Simulation summary

| compound | symmetry | case | functional | remark | result |
|---|---|---|---|---|---|
| gas-phase abstraction Sb(N(CH3)2)3 + OH → Sb(CH3NCH2)(N(CH3)2)2 + H2O | - | - | PBE0-D3(BJ)//ωB97X-D3(BJ) | - | heat of reaction ΔH at 298 K -115.7 kJ mol⁻¹ |
| O/W(110) (2×1), θ = 0.5 ML, threefold-hollow adsorption | - | recoil ejection of O from the surface, PKA: outermost O, 3 O-W bonds to the surface, recoil energy 8.207 eV at polar angle 25° from the outward normal, random unblocked azimuth, 1.13 nm² cell, 0 K, single MD trajectory | r2SCAN molecular dynamics | - | O kinetic energy perpendicular to the surface at 6.62 fs 4.86 eV; O kinetic energy perpendicular to the surface at 13.71 fs 2.47 eV; O kinetic energy perpendicular to the surface at 25.24 fs 1.17 eV; O kinetic energy perpendicular to the surface at 40.36 fs 0.58 eV; O kinetic energy perpendicular to the surface at 61.8 fs 0.37 eV; O kinetic energy perpendicular to the surface at 88.57 fs 0.31 eV |
| an O vacancy near the interface of Al2O3 on In-terminated InP(001) | - | 4.6 Å into the amorphous Al2O3 from interface 1, the upper cation-terminated (001) face of InP against Al2O3, at a site bonded to 3 Al, Fermi level at the VBM of InP, against O2 molecules | r²SCAN | one site in one model; not checked against measurements | defect formation energy E_f for q = 0 6.55 eV |
| migration of the B atom deeper into RuAl at its Al-terminated (100) surface | - | 1.4 × 10¹⁴ B atoms/cm², from the preferred adsorption site to the preferred site up to 2.15 Å below the surface | RPBE on rescaled rev-vdW-DF2 geometries | not checked against measurements; not the effective barrier, as the route passes a lower minimum that would trap the atom | saddle-point energy relative to the initial site, ZPE not included 0.65 eV |
| clean amorphous HfO2 surface | - | O atom (bonded to H and C, and to Hf of the surface; donating an H bond to O) of intact adsorbed EtOH, areal coverage of 0.84 per square nanometer | r2SCAN ΔSCF on r2SCAN+rVV10 geometries | its lab check passed, but had no case like this; one small patch, and a learned potential made the glass; at best metastable, as a reacted form is lower | O 1s binding energy (referenced to the vacuum level of the adsorbate-free surface, calibrated to one measured line) 537.87 eV; ΔBE(O 1s) vs. the substrate peak 2.26 eV; O 1s core-level shift excluding final-state screening, relative to the same line of the substrate 1.22 eV; relaxation contribution to the O 1s chemical shift with respect to the substrate peak 1.04 eV |
| an O vacancy with added N near the interface of amorphous Al2O3 on amorphous InGaZnO4 | - | 0.7 Å into the amorphous InGaZnO4 from interface 2 | HSE06 | one site in one model; a metastable level; the glass itself may hold the carrier; the passivant doesn't stay bonded at the defect; includes a wider rearrangement of the stack; an unsure charge correction; its depth differs with its charge; this method missed its lab check | +5/+4 CTL referenced to the VBM of amorphous InGaZnO4 1.95 eV |
| α-aluminium oxide | R-3c, rhombohedral | C–Mg complex (C_{Al}–Mg_{Al}), charge +1, spin 1/2, about C1 symmetry, nucleus: O with 3 Al at 1.77 to 1.87 Å, 2.61 Å from the atom with the most spin | DD-PBE0 on HSE06 geometries | - | ¹⁷O A_iso -8.09 MHz; ¹⁷O anisotropic HFCC A_aniso (A∥ = A_iso + 2A_aniso) -5.00 MHz; C_Q(¹⁷O) 3.84 MHz; Voronoi atomic spin population ρ 0.026 electrons |
| HfO2:Y (Pca2₁, 6.25% cation-site substitution, 1.56% of O sites vacant for charge balance) | - | biaxially strained (-2%) (001) film, single Hf30Y2O63 SQS, coherent polarization reversal through the tetragonal structure | r2SCAN+rVV10 | not checked against measurements | ferroelectric switching energy barrier 62.5 meV per formula unit; E_reversed − E_initial (dopants fixed in place) 20.8 meV per formula unit; P_s along c (ΔP/2) 54.4 μC cm⁻² |
| atomic P on the Mo(110) surface | - | 1.8 P atoms/nm², most stable site | RPBE on rescaled rev-vdW-DF2 geometries | the same calculation in rev-vdW-DF2 missed its lab check on pure metals | adsorption energy for PH3(g) + * → P* + 3/2 H2(g) (negative if exothermic) -2.05 eV |
| zinc-blende gallium(III) arsenide | - | Ga–N complex (Ga_{As}–N_{As}), charge -1, Cs symmetry, atom: the defect's N, with 4 Ga as neighbours | r²SCAN | a nearby empty level may soften the modes too much; the cell may be too small | Einstein wavenumber ν̃_E in the stiffest direction with the remaining atoms held fixed 466 cm^-1; single-atom vibrational frequency along the axis of intermediate stiffness with all other atoms frozen 437 cm^-1; ν̃_E (softest axis, all other atoms fixed) 428 cm^-1 |
| beta-gallia | C2/m, monoclinic | S–S complex (S_{O}–S_{O}), charge +1, spin 1/2, on the O site with 3 Ga at a mean 1.91 Å and the O site with 3 Ga at a mean 1.91 Å, about Ci symmetry, nucleus: Ga with 4 O at 1.83 to 1.86 Å, 4.77 Å from the atom with the most spin, mean of 2 alike | r2SCAN on HSE06 geometries | this charge is never the stable one | Voronoi atomic spin population ρ 0.003 electrons |
| bixbyite indium sesquioxide | Ia-3, cubic | W–Zn complex (W_{In}–Zn_{In}), charge +2, on the In site with 6 O at 2.13 to 2.23 Å, atom: Zn with 4 O at 1.96 to 2.15 Å, part of the defect | r²SCAN | - | ground-state Bader charge of Zn 1.33 e |
| antipolar o-ZrO2 (Pbca) with 6.25% Ga cation substitution compensated by 1.56% vacancies on the O sublattice | - | film constrained in plane to the (001) net of the polar phase, biaxially strained by -3%, own lowest-energy orientation, alloy modeled by one Zr30Ga2O63 SQS | r²SCAN | not checked against measurements | shortest lattice parameter of the pseudocubic cell 4.910 Å; b_pc (a_pc ≤ b_pc ≤ c_pc) 5.122 Å; longest pseudocubic lattice parameter 5.294 Å |
| SiH2I adsorbed on Ni/Si-terminated NiSi(111) precovered with 0.6 iPr-dad per nm² | - | 1.54 nm² cell, iPr-dad: 1,4-diisopropyl-1,4-diazabutadiene | optB88-vdW//rev-vdW-DF2 | the same calculation in rev-vdW-DF2 missed its lab check on clean surfaces; the clean surface's cell may differ in width | adsorption energy difference from the bare surface (positive if weaker) -0.10 eV |
| 2H-MoS2 | P63/mmc | vacancy of S next to interstitial H, 2H polytype, at the measured lattice, charge +1, C3v symmetry, local vibrational mode: the 2nd highest of 2, 2-fold degenerate | r²SCAN | - | fractional contribution of the defect's hydrogen atom to the kinetic energy of the mode 0.99 |
| low-density amorphous InGaZnO4 (5.24 g/cm³) | - | In atom (neighbours O at 2.07, 2.08, 2.14, 2.15 and 2.22 Å; nearest metal Zn at 2.98 Å; 6.47 Å from the defect) at an O vacancy holding one H (charge 0; as H on metal; the missing O was bonded to 2 Ga and 1 Zn; nearest metals Ga at 1.7 Å, Zn at 2.0 Å, Ga at 2.3 Å, Zn at 3.0 Å and Zn at 3.4 Å) | LAK on r2SCAN geometries | a learned potential made the glass; it may ionize in a larger cell; this form is never the stable one in HSE06 | site-projected s spin magnetisation (PAW sphere) 0.002 electrons; p component of the local spin magnetization in the PAW sphere 0.001 electrons; d-orbital spin population in the atom's PAW sphere 0.001 electrons |
| SiCl4 adsorbed on Si-terminated CoSi2(111) precovered with 3.4 cyclopentadienyl (Cp) per nm² | - | slab area 1.49 × 10⁻¹⁴ cm² per cell | r2SCAN+rVV10//rev-vdW-DF2 | the same calculation in rev-vdW-DF2 missed its lab check on clean surfaces; the search may have missed a lower arrangement of the layer | adsorbate binding energy (negative = attractive) -0.46 eV |
| purple gold | Fm-3m, cubic | freestanding 0.21 nm (110) film, 1 atom thick, at 300 K, current in the [1-10] direction | PBEsol on rescaled r2SCAN geometries | not checked against measurements | ballistic conductance per unit width at E − E_F = -0.2 eV 3.83 G₀/nm; ballistic conductance per unit width at E − E_F = -0.1 eV 4.18 G₀/nm; ballistic conductance per unit width at E − E_F = +0.1 eV 4.65 G₀/nm; ballistic conductance per unit width at E − E_F = +0.2 eV 4.61 G₀/nm |
| near-interface C_O plus H in an a-HfO2/a-In3GaZn2O8 stack | - | in the amorphous In3GaZn2O8, 0.5 Å away from interface 1 | r²SCAN | one site in one model; a metastable level in HSE06; the glass itself may hold the carrier; the passivant doesn't stay bonded at the defect; includes a wider rearrangement of the stack; the same calculation in HSE06 missed its lab check | +4/+3 CTL referenced to the VBM of amorphous In3GaZn2O8 0.72 eV |
| cubic indium(III) phosphide | F-43m, cubic | O–Si complex (O_{P}–Si_{In}), charge +2, Cs symmetry, atom: the defect's Si, with 1 O and 3 P as neighbours | r²SCAN | the defect has a further local mode, which wasn't calculated | largest principal self-force constant with all other atoms frozen 33.4 eV/Å²; on-site force constant along the intermediate principal axis (all other atoms fixed) 12.9 eV/Å²; self-force constant along the softest principal axis with the rest of the lattice frozen 10.8 eV/Å² |
| 4H-SiC | P63mc | Si on C's site next to interstitial O, on the hexagonal site of C, net spin 0 μB at charge +2 and 1 μB at charge +1, in a metastable form at charge +1 | r²SCAN | one charge is never the lowest (negative U); such values missed their lab check | reorganisation energy λ for q = +2, starting at the q = +1 equilibrium geometry 1.18 eV; Huang–Rhys factor S for relaxation in charge state +2 from the geometry of charge state +1 29; effective mode energy in charge state +2, one-dimensional +2/+1 configuration coordinate 39 meV; reorganisation energy λ for q = +1, starting at the q = +2 equilibrium geometry 0.85 eV; Huang–Rhys factor S for relaxation in charge state +1 from the geometry of charge state +2 25; effective mode energy in charge state +1, one-dimensional +2/+1 configuration coordinate 31 meV |
| a-In-Ga-O (cation ratio In:Ga = 1:2) | - | O atom (bonded to 2 In and 2 Ga; 2.78 Å from the defect) at interstitial H (charge -1; as H on metal; nearest metals Ga at 1.8 Å, In at 2.0 Å, In at 2.7 Å, Ga at 3.2 Å and In at 3.4 Å) | HSE06 on r2SCAN geometries | such values missed their lab check; a learned potential made the glass; usually not the lowest form at this charge | ¹⁷O quadrupolar coupling constant C_Q -2.02 MHz |
| GaP (F-43m) with Si on 1.56% of the P sites (3.9×10²⁰ cm⁻³) | - | periodic array of neutral dopants, at the undoped r2SCAN lattice, site symmetry -43m | r²SCAN | not checked against measurements | mean NN distance d_NN of Si 2.357 Å; magnitude of the Si off-centring from the lattice site 0.00 Å; average first-shell distance around the replaced atom in the undoped lattice 2.361 Å |
| cubic scandium(III) oxide | Ia-3, cubic | N–vacancy complex (N_{O}–Vac_{O}), charge +1, C1 symmetry, local vibrational mode: the only one, mainly a stretch of Sc-N | HSE06 at r2SCAN's lattice | its lab check passed, but had no case like this | harmonic wavenumber 762 cm^-1 |